When Rb4NpF10 (space group No. 87) is calculated with DFT-r2SCAN, the unsigned on-site spin magnetic moment (Np, w/ SOC) is 0.93 Bohr magnetons.
When RaCrS2 (space group No. 129) is calculated with r2SCAN+rVV10, the unsigned on-site spin magnetic moment (Cr, w/ SOC) is 3.33 Bohr magnetons.
When Ac2MnSbS6 (space group No. 14) is calculated with DFT-r2SCAN, the unsigned on-site spin magnetic moment (Mn, w/ SOC) is 4.02 Bohr magnetons and the net spin magnetisation including spin-orbit coupling is 4.03 μB per formula unit.
We ran r2SCAN+rVV10 on Sr2CuO2I2 (space group No. 139) and found that its unsigned on-site spin magnetic moment (Cu, w/ SOC) is 0.50 Bohr magnetons.
When cobalt(II) hexafluoroantimonate (space group No. 2) is calculated with r2SCAN+U+rVV10, the unsigned on-site spin magnetic moment (Co, w/ SOC) is 2.66 Bohr magnetons.
When Y2CoIrGa4 (space group No. 38) is calculated with DFT-r2SCAN, the unsigned on-site spin magnetic moment (Co, w/ SOC) is 1.09 Bohr magnetons.
We ran r2SCAN+U on Sr3CrSn2O9 (space group C2/m) and found that its unsigned on-site spin magnetic moment (Cr, w/ SOC) is 1.68 Bohr magnetons.
When Y3AlTe (space group No. 12) is calculated with r2SCAN+rVV10, the unsigned on-site spin magnetic moment (Y, w/ SOC) is 0.10 Bohr magnetons.
When LaYb3S6 (space group P21/m) is calculated with r2SCAN+rVV10, the unsigned on-site spin magnetic moment (Yb, w/ SOC) is 0.65 Bohr magnetons.
We ran DFT-r2SCAN on RbReF6 (space group No. 166) and found that its unsigned on-site spin magnetic moment (Re, w/ SOC) is 0.88 Bohr magnetons and its net spin magnetisation including spin-orbit coupling is 1.93 μB per formula unit.
We ran DFT-r2SCAN on CuMg2WO6 (space group No. 14) and found that its unsigned on-site spin magnetic moment (Cu, w/ SOC) is 0.63 Bohr magnetons.
We ran DFT-r2SCAN on MnFeIrSi (space group No. 216) and found that its unsigned on-site spin magnetic moment (Mn, w/ SOC) is 3.33 Bohr magnetons and its unsigned on-site spin magnetic moment (Fe, w/ SOC) is 1.63 Bohr magnetons.
We ran r2SCAN+U on TlCeCdBr6 (space group No. 163) and found that its unsigned on-site spin magnetic moment (Ce, w/ SOC) is 1.00 Bohr magnetons and its net spin magnetisation including spin-orbit coupling is 0.99 μB per formula unit.
When Na2TlMnO4 (space group No. 10) is calculated with r2SCAN+U, the unsigned on-site spin magnetic moment (Mn, w/ SOC) is 3.39 Bohr magnetons.
When FrMgFeF6 (space group No. 74) is calculated with r2SCAN+U, the unsigned on-site spin magnetic moment (Fe, w/ SOC) is 4.08 Bohr magnetons.
When YMnInTe3 (space group No. 62) is calculated with r2SCAN+rVV10, the unsigned on-site spin magnetic moment (Mn, w/ SOC) is 4.22 Bohr magnetons.
When CuPtWO6 (space group No. 7) is calculated with r2SCAN+U, the unsigned on-site spin magnetic moment (Cu, w/ SOC) is 0.72 Bohr magnetons.
When RbKPaCl6 (space group No. 163) is calculated with r2SCAN+rVV10, the unsigned on-site spin magnetic moment (Pa, w/ SOC) is 0.86 Bohr magnetons and the net spin magnetisation including spin-orbit coupling is 0.93 μB per formula unit.
When AgPuBr4 (space group No. 12) is calculated with r2SCAN+rVV10, the unsigned on-site spin magnetic moment (Pu, w/ SOC) is 4.61 Bohr magnetons.
We ran r2SCAN+rVV10 on SrHgNpI6 (space group P312) and found that its unsigned on-site spin magnetic moment (Np, w/ SOC) is 3.11 Bohr magnetons.
When CuNiSnS4 (space group No. 74) is calculated with DFT-r2SCAN, the unsigned on-site spin magnetic moment (Ni, w/ SOC) is 1.00 Bohr magnetons and the net spin magnetisation including spin-orbit coupling is 1.00 μB per formula unit.
We ran DFT-r2SCAN on CoHf3Se6 (space group No. 148) and found that its unsigned on-site spin magnetic moment (Co, w/ SOC) is 1.86 Bohr magnetons.
We ran r2SCAN+U+rVV10 on Fr2NiI5 (space group No. 107) and found that its unsigned on-site spin magnetic moment (Ni, w/ SOC) is 1.31 Bohr magnetons and its net spin magnetisation including spin-orbit coupling is 1.08 μB per formula unit.
When KPdPu2S4 (space group No. 63) is calculated with DFT-r2SCAN, the unsigned on-site spin magnetic moment (Pd, w/ SOC) is 0.18 Bohr magnetons, the unsigned on-site spin magnetic moment (Pu, w/ SOC) is 4.38 Bohr magnetons, the unsigned on-site spin magnetic moment (S, w/ SOC) is 0.09 Bohr magnetons and the net spin magnetisation including spin-orbit coupling is 8.97 μB per formula unit.
When TlFe(AsO4)2 (space group I-4m2) is calculated with r2SCAN+U, the unsigned on-site spin magnetic moment (Fe, w/ SOC) is 4.14 Bohr magnetons.
We ran DFT-r2SCAN on HfW3Fe8 (space group No. 156) and found that its unsigned on-site spin magnetic moment (Hf, w/ SOC) is 0.25 Bohr magnetons and its net spin magnetisation including spin-orbit coupling is 19.64 μB per formula unit.
We ran r2SCAN+rVV10 on CrTeSe4 (space group No. 10) and found that its unsigned on-site spin magnetic moment (Cr, w/ SOC) is 2.73 Bohr magnetons, its unsigned on-site spin magnetic moment (Se, w/ SOC) is 0.15 Bohr magnetons and its net spin magnetisation including spin-orbit coupling is 2.19 μB per formula unit.
When WFe2Ni6 (space group No. 12) is calculated with DFT-r2SCAN, the unsigned on-site spin magnetic moment (W, w/ SOC) is 0.42 Bohr magnetons, the unsigned on-site spin magnetic moment (Fe, w/ SOC) is 2.77 Bohr magnetons and the net spin magnetisation including spin-orbit coupling is 7.17 μB per formula unit.
We ran r2SCAN+U on CdInPuCl6 (space group P-31c) and found that its unsigned on-site spin magnetic moment (Pu, w/ SOC) is 4.57 Bohr magnetons and its net spin magnetisation including spin-orbit coupling is 4.86 μB per formula unit.
We ran r2SCAN+U on YCrW2O8 (space group P2/c) and found that its unsigned on-site spin magnetic moment (Cr, w/ SOC) is 2.56 Bohr magnetons, its unsigned on-site spin magnetic moment (W, w/ SOC) is 0.41 Bohr magnetons and its net spin magnetisation including spin-orbit coupling is 4.96 μB per formula unit.
We ran r2SCAN+rVV10 on Fe2TaTe3 (space group No. 11) and found that its unsigned on-site spin magnetic moment (Ta, w/ SOC) is 0.39 Bohr magnetons and its net spin magnetisation including spin-orbit coupling is 4.74 μB per formula unit.
We ran DFT-r2SCAN on FePd6Pt (space group No. 123) and found that its unsigned on-site spin magnetic moment (Fe, w/ SOC) is 3.59 Bohr magnetons, its unsigned on-site spin magnetic moment (Pd, w/ SOC) is 0.32 Bohr magnetons, its unsigned on-site spin magnetic moment (Pt, w/ SOC) is 0.21 Bohr magnetons and its net spin magnetisation including spin-orbit coupling is 5.51 μB per formula unit.